{"formula": "LiNpCl6", "sg": "R-3", "xc": "r²SCAN+rVV10", "Np–Cl nearest-neighbor distance [Å]": 2.52, "Li–Cl nearest-neighbor distance [Å]": 2.57}
{"formula": "Au1 F5 Hg1", "sg": "P-1, no. 2", "xc": "DFT-HSE06", "calculated band gap E_g [eV]": 3.17}
{"formula": "Ag2CuTaS4", "sg": "Pmn21", "xc": "DFT-r2SCAN", "electric field gradient V_zz at Ag [×10²¹ V/m²]": -4.36, "Ag-site field-gradient asymmetry parameter": 0.97, "electric field gradient V_zz at Cu [×10²¹ V/m²]": 1.86, "Cu-site field-gradient asymmetry parameter": 0.07, "abs(C_Q) for Cu [MHz]": 9.90, "highest Cu NQR frequency [MHz]": 4.96}
{"formula": "Ag1 Ba6 O2", "sg": "C2/c, no. 15", "xc": "r²SCAN+rVV10", "calculated band gap E_g [eV]": 0.00}
{"formula": "ordered Hf0.5Ti0.5O2", "sg": "P2/c, no. 13", "xc": "DFT-r2SCAN", "abs(C_Q) for Ti [MHz]": 37.9, "highest Ti NQR frequency [MHz]": 8.07}
{"formula": "Br5 K1 Zn2", "sg": "P2_1/m, no. 11", "xc": "r²SCAN+rVV10", "hole effective mass along the b axis [m₀]": 2.3, "hole effective mass at 9° from the normal to the ab plane [m₀]": 2.6, "hole eff. mass (9° from a) [m₀]": 10}
{"formula": "Al1 Sr5 Zn4", "sg": "P4/mmm, no. 123", "xc": "DFT-r2SCAN", "average Bader volume of Sr [Å^3]": 22.0, "average Bader volume of Zn [Å^3]": 36.5, "average Bader volume of Al [Å^3]": 40.5}
{"formula": "Pd8Ge2P", "sg": "C2/m", "xc": "DFT-r2SCAN", "C44 [GPa]": 49.5, "C55 [GPa]": 35.2, "C66 [GPa]": 41.3, "C15 [GPa]": -25.6, "C25 [GPa]": 19.7, "C35 [GPa]": -0.4}
{"formula": "Cl1 O4 Pr1 S1", "sg": "P2_1/c, no. 14", "xc": "DFT-r2SCAN", "O 2p orbital occupancy per atom": 4.8, "centroid of the occupied O 2p PDOS (E_VBM = 0) [eV]": -2.96}
{"formula": "Co1 F8 K6", "sg": "R-3m, no. 166", "xc": "DFT-HSE06", "largest unsigned sphere-projected magnetic moment among cobalt sites [Bohr magnetons]": 2.68}
{"formula": "Sn4BiSb3", "sg": "Pm-3m", "xc": "r²SCAN+rVV10", "average Bader volume of Sn [Å^3]": 26.2, "average Bader volume of Bi [Å^3]": 31.8, "average Bader volume of Sb [Å^3]": 32.1}
{"formula": "Ag2 Ca1 Se4 Si1", "sg": "I222, no. 23", "xc": "r²SCAN+rVV10", "compression modulus [GPa]": 44}